Computed values

* TiO2 [I4/mmm, #139]: r²SCAN energy above the hull (EAH) 44 meV/atom, E_coh per atom 6.74 eV per atom, calculated density 3.73 g/cm³ [measured: TiO2 (phase not stated): cohesive energy 1913 kJ/mol (enthalpy of atomisation at 298.15 K), density 4.17 g/cm³]
* K4Y3ScTe8 [R-3m]: r2SCAN+rVV10 calculated Eg 1.40 eV
* Nb2GaC [R3m]: r²SCAN bulk modulus 189 GPa
* SrCaMg2In4 [R-3m, #166]: r²SCAN spectral width of the hyperbolic regime 0.00 eV, avg. Im ε_inter for λ from 800 to 2500 nm 40
* MnPt6Cu [Fm-3m, #225]: r²SCAN Fermi-level DOS projected onto Mn 3d orbitals (per eV per Mn atom) 0.28, Fermi-level DOS projected onto Pt 5d orbitals (per eV per Pt atom) 0.85, Fermi-level DOS projected onto Cu 3d orbitals (per eV per Cu atom) 0.30
* Ba4Fe3S6F4 [Pnma, #62]: r²SCAN hole effective mass along [100] 1.4 m_e
* BaNi2Sn [Pmmn]: r²SCAN bulk modulus B 55.6 GPa
* Sc5Se8 [C2/m, #12]: r2SCAN+rVV10 elastic tensor component C44 26.1 GPa, elastic tensor component C55 25.2 GPa, elastic tensor component C66 23.2 GPa, elastic tensor component C15 1.6 GPa, elastic tensor component C25 -5.1 GPa, elastic tensor component C35 3.6 GPa